DFT results

With r2SCAN, with a core hole, we obtain for ZrGeTe4 (Cmc21) (element: Te) an average Te 3d5/2 binding energy (core-hole method) of 572.63 eV and a maximum Te 3d5/2 BE difference between sites of 0.80 eV.